Computed values

CuInP₂S₆-type CuSbP₂S₆ monolayer, dipole-up state, relaxation started from a polar geometry by GGA-PBEsol (remark: not checked against measurements; another form is lower than the polar one) → E_VBM − E_vac (top side) -5.598 eV, vacuum-aligned CBM (top-side vacuum reference) -3.881 eV
a parallel bilayer of CdI2-type CaCl2 in AbC AbC stacking, sites lettered from the bottom, anions in capitals by optB86b-vdW (remark: not checked against measurements) → E_VBM − E_vac (top side) -8.147 eV, vacuum-aligned CBM (top-side vacuum reference) -2.662 eV